DFT results

When the (0001) surface of Sr3GaN3 in P63/m (ending in Sr3GaN3 over Sr3GaN3, from the bulk band edges) is calculated with HSE06 hybrid DFT, the EA is 2.5 eV.
We ran r2SCAN with HSE06 band edges on a N substitutional on O (N(O)) in tetragonal perovskite BaTiO3 (Wyckoff position 2c at (0.5, 0, 0.52), growth conditions giving the defect its lowest formation energy) (remark: By its imaginary polar vibration the perfect crystal would distort at 0 K, and these numbers are for the undistorted form) and found that its ΔHf (EF = E_VBM + Eg/2) is 1.86 eV.